Simulation summary

HfO2 (amorphous, 6.7 surface OH per nm²), surface Hf atom (bonded to 6 O, and to N of the adsorbate; 3.3 Å below the adsorbate-free surface's top heavy atom) beside intact adsorbed N2H4, surface coverage 0.84 nm⁻² by r²SCAN ΔSCF on r²SCAN+rVV10 geometries (remark: its lab check passed, but had no case like this; one small patch, and a learned potential made the glass; its calibration, in a metal, may not carry over; less sure for a transition metal in a compound) -> hafnium 4f7/2 ionisation energy referred to the adsorbate-free surface's vacuum level after calibration against a single measured line 20.80 eV